Computed values

Formula; Case; Functional; Remark; net p-electron spin within the atom's projector augmented-wave sphere [electrons]
monoclinic ZrO2; zirconium-site germanium paired with zirconium-site hafnium, charge -1, spin 1/2, about C1 symmetry, nucleus: O with 3 Zr at 2.10 to 2.21 Å, 2.46 Å from the atom with the most spin; HSE06; this charge is never the stable one; 0.038
sapphire (Al2O3); aluminum-site chromium, charge -1, spin 2, about C1 symmetry, nucleus: O with 3 Al at 1.81 to 1.93 Å and 1 Cr at 2.17 Å, 2.17 Å from the atom with the most spin; HSE06; -; 0.015